Calculated properties

r²SCAN+rVV10 run on rhombohedral BaAl (space group R-3m, No. 166) finished: unscreened free-electron (Drude) plasma energy = 1.58 eV, unscreened plasma energy (minimum over polarisation directions) = 1.48 eV, ħω of the lowest plasmon = 9.11 eV, localized surface plasmon resonance quality factor −ε1/ε2 at 633 nm = 0.14, total solar absorptance of an opaque surface = 53 %, visible light transmission (VLT) through a 10 nm film = 41 %